DD-r2SCAN gives S on C's site next to a vacancy of C in 4H-SiC (P63mc) (in its lowest form at each charge) (remark: not checked against measurements) a defect relaxation volume for q = 0 of 8.4 Å³, a formation energy sensitivity to equibiaxial tensile strain in the (001) plane for the defect with charge 0, ∂E_form/∂ε of -143 meV/%, a strain sensitivity of the defect formation energy under [100] uniaxial tensile stress, signed minimum over orientations (q = 0) of -181 meV/% and a rate of change of the formation energy with uniaxial-stress tensile strain along [100], q = 0, highest value over orientations of 57 meV/%.
DFT-r2SCAN predicts that V_Sc–C_i in ScSi (Cmcm, No. 63) (in a hole beside the vacant site) (remark: probably only metastable against splitting into two defects) has a ΔV_rel, 192-site supercell of 2.0 Å³, a nearest defect atom–Si distance of 1.95 angstrom, a C defect to vacant-site-center distance of 3.01 angstrom and a net atomic charge of the C defect atom from Bader analysis of -2.35 e.
DFT-HSE06 predicts that C on O's site next to Y on Hf's site in HfZrO4 (Pc) (an ordered alloy, in its lowest form at each charge) (remark: the pair may not be bound; not checked against measurements) has a relaxation volume ΔV_rel of the -2 charge state, Fermi energy at the valence band edge of 13.5 Å³ and an Ω_rel for q = -2 with E_F at the conduction-band minimum of 10.0 Å³.
DD-r2SCAN predicts that P_Si–C_O in α-quartz SiO2 (lowest-energy structure taken separately for each charge) (remark: not checked against measurements) has a defect relaxation volume for q = 0 of 1.1 Å³.
DFT-HSE06 predicts that Hf_Si–C_Si in beta-Si3N4 (lowest-energy structure taken separately for each charge) (remark: not checked against measurements) has a relaxation volume ΔV_rel of the -1 charge state, Fermi energy at the valence band edge of 6.1 Å³ and an Ω_rel for q = -1 with E_F at the conduction-band minimum of 3.9 Å³.
DFT-HSE06 predicts that Ta on Zr's site next to a vacancy of O in monoclinic ZrO2 (P21/c) (in its lowest form at each charge) (remark: not checked against measurements) has a relaxation volume ΔV_rel of the +1 charge state, Fermi energy at the valence band edge of -4.5 Å³, an Ω_rel for q = +1 with E_F at the conduction-band minimum of -5.1 Å³, a slope of defect formation energy vs. (001) biaxial tensile strain, charge state +1, Fermi level at VBM of 99 meV/% and a strain derivative of the defect formation energy under uniaxial tension along [100], charge state +1, Fermi level at the VBM of 49 meV/%.
DFT-r2SCAN gives the point defect F_i in TiTaN2 (I41/amd, No. 141) (alternative low-energy F site with 2 Ti + 1 Ta + 4 N neighbours, host N atoms pushed off their lattice sites, 0.78 Å from the closest ideal N site) (remark: the real crystal is probably full of vacancies, unlike this ideal one; rough, from a coarse k-mesh) a relaxation volume ΔV_rel of 15.4 Å³.
DFT-HSE06 predicts that C_i–Sn_C in cubic diamond (C) (lowest-energy structure taken separately for each charge) (remark: depends on the cell's size) has a relaxation volume ΔV_rel of the -1 charge state, Fermi energy at the valence band edge of 26.9 Å³, an Ω_rel for q = -1 with E_F at the conduction-band minimum of 26.0 Å³, a lower bound over defect orientations of the formation energy change per unit tensile biaxial strain in the (001) plane, charge -1, Fermi level at VBM of -1606 meV/%, a maximum dE_f/dε over defect orientations for biaxial tensile strain in the (001) plane, q = -1, E_F at the VBM of -952 meV/%, a lowest slope of formation energy vs. tensile strain among defect orientations, uniaxial stress along [110], charge -1, Fermi level at the valence band maximum of -866 meV/% and a max ∂E_form/∂ε for [110] uniaxial stress, tension positive, maximum taken over orientations, charge state q = -1, ε_F = VBM of -418 meV/%.
DD-r2SCAN predicts that Cd_Ga–Cd_Ga in wurtzite GaN (lowest-energy structure taken separately for each charge) (remark: not checked against measurements) has a defect relaxation volume for q = 0 of 16.8 Å³, a formation energy sensitivity to equibiaxial tensile strain in the (001) plane for the defect with charge 0, ∂E_form/∂ε of -338 meV/%, a strain sensitivity of the defect formation energy under [100] uniaxial tensile stress, signed minimum over orientations (q = 0) of -128 meV/% and a rate of change of the formation energy with uniaxial-stress tensile strain along [100], q = 0, highest value over orientations of -85 meV/%.
DFT-r2SCAN predicts that the point defect Co_Y in cubic Y2O3 (Ia-3, No. 206) (lowest-energy structure taken separately for each charge) (remark: not checked against measurements) has a relaxation volume ΔV_rel of the -2 charge state, Fermi energy at the valence band edge of 3.0 Å³ and an Ω_rel for q = -2 with E_F at the conduction-band minimum of -5.7 Å³.
DD-r2SCAN predicts that Cd on Ga's site next to N on P's site in zinc-blende GaP (F-43m) (in its lowest form at each charge) (remark: not checked against measurements) has a relaxation volume ΔV_rel of the -1 charge state, Fermi energy at the valence band edge of -12.3 Å³, an Ω_rel for q = -1 with E_F at the conduction-band minimum of -9.5 Å³, a slope of defect formation energy vs. (001) biaxial tensile strain, charge state -1, Fermi level at VBM of 80 meV/%, a lowest slope of formation energy vs. tensile strain among defect orientations, uniaxial stress along [110], charge -1, Fermi level at the valence band maximum of 29 meV/% and a max ∂E_form/∂ε for [110] uniaxial stress, tension positive, maximum taken over orientations, charge state q = -1, ε_F = VBM of 49 meV/%.
HSEsol gives H_i–La_Zr in zircon (ZrSiO4) (lowest-energy structure taken separately for each charge) (remark: not checked against measurements) a defect relaxation volume for q = 0 of 18.2 Å³, a formation energy sensitivity to equibiaxial tensile strain in the (001) plane for the defect with charge 0, ∂E_form/∂ε of -387 meV/%, a strain sensitivity of the defect formation energy under [100] uniaxial tensile stress, signed minimum over orientations (q = 0) of -218 meV/% and a rate of change of the formation energy with uniaxial-stress tensile strain along [100], q = 0, highest value over orientations of -148 meV/%.
DFT-r2SCAN predicts that P_i migration in Ta2N (P-31m, No. 162) (P sits on an N site and kicks that N out at equilibrium, highest saddle for migration in the (001) plane, coordination 6 Ta, 2 N, off-site Ta host atoms) (remark: rough, from a coarse k-mesh) has a relaxation volume ΔV_rel of 14.7 Å³.
DFT-PBEsol predicts that interstitial Br in theta-Al2O3 (C2/m) (in the lowest form on its migration path) (remark: not checked against measurements) has a relaxation volume ΔV_rel of the +1 charge state, Fermi energy at the valence band edge of 18.5 Å³ and an Ω_rel for q = +1 with E_F at the conduction-band minimum of 25.7 Å³.
DFT-r2SCAN predicts that Si_In–O_P in zinc-blende InP (F-43m, No. 216) (lowest-energy structure taken separately for each charge) has a relaxation volume ΔV_rel of the +2 charge state, Fermi energy at the valence band edge of -12.2 Å³, an Ω_rel for q = +2 with E_F at the conduction-band minimum of 15.2 Å³, a lower bound over defect orientations of the formation energy change per unit tensile biaxial strain in the (001) plane, charge +2, Fermi level at VBM of 16 meV/%, a maximum dE_f/dε over defect orientations for biaxial tensile strain in the (001) plane, q = +2, E_F at the VBM of 109 meV/%, a lowest slope of formation energy vs. tensile strain among defect orientations, uniaxial stress along [110], charge +2, Fermi level at the valence band maximum of -9 meV/% and a max ∂E_form/∂ε for [110] uniaxial stress, tension positive, maximum taken over orientations, charge state q = +2, ε_F = VBM of 87 meV/%.
DFT-r2SCAN predicts that V_Au–Ta_Au in Au (Fm-3m, No. 225) (most stable configuration on the diffusion path) (remark: the same calculation in PBEsol missed its lab check) has a relaxation volume ΔV_rel of -7.4 Å³.